Simulation summary

orthorhombic AlPt₅ in No. 65
functional: HISS
DOS within ~0.4 eV of EF: 0.508 states/eV per atom

CrCoGe in P63/mmc
functional: rVV10
DOS within ~0.4 eV of EF: 1.059 states/eV per atom
electron spin polarization in an energy window around EF: 13.40 %
maximum spin magnetic moment on a single atom: 1.954 μB

monoclinic C₃NbSi₂ in No. 8
functional: r2SCAN+SOC
DOS within ~0.4 eV of EF: 0.366 states/eV per atom

Au3Ag7Sn in P3m1
functional: r2SCAN+SOC
DOS within ~0.4 eV of EF: 0.281 states/eV per atom

tetragonal AlFeGe in No. 131
functional: WC
DOS within ~0.4 eV of EF: 0.677 states/eV per atom

orthorhombic CuGe₂Ni₅ in No. 55, bismuth-on-germanium substitution (BiGe), sublattice concentration 1/8
functional: optB88-vdW
DOS within ~0.4 eV of EF: 0.547 states/eV per atom

monoclinic AuCa₂Ge₂ in No. 12, tantalum-on-calcium substitution (TaCa) (11-fold site), sublattice concentration 1/12
functional: LDA
DOS within ~0.4 eV of EF: 0.322 states/eV per atom

MgCu2SnTe4 in P-42m, neutral Te-on-Sn antisite, 32-atom cell
functional: r2SCAN+SOC
DOS within ~0.4 eV of EF: 0.184 states/eV per atom

tetragonal CoHfRuSc in No. 99
functional: GGA-PBEsol
DOS within ~0.4 eV of EF: 0.450 states/eV per atom
maximum spin magnetic moment on a single atom: 0.000 μB

rhombohedral Al₅NiTi in No. 160, zirconium-on-titanium substitution (ZrTi), sublattice concentration 1/4
functional: GGA-PBEsol
DOS within ~0.4 eV of EF: 0.527 states/eV per atom

monoclinic S₇SeTaW₃ in No. 8, neutral native tungsten interstitial (Wᵢ), supercell of 24 atoms
functional: LDA
remark: doubtful: the average over energy may be far from the value at the Fermi level itself, and can even change the other way
DOS within ~0.4 eV of EF: 0.206 states/eV per atom

trigonal AlCr₈Zr₃ in No. 156, hafnium-on-zirconium substitution (HfZr) (next to 12 Cr and 4 Zr), sublattice concentration 1/9
functional: optB88-vdW
DOS within ~0.4 eV of EF: 1.038 states/eV per atom